Calculated properties

At the DFT-r2SCAN level, Ca2Cs2BrCl5 in No. 139 (remark: doubtful: it includes the strain energy of another functional's geometry) shows a ΔE_mix vs. Pm-3m CsCaBr3 and Pm-3m CsCaCl3 of 2.662 meV/atom.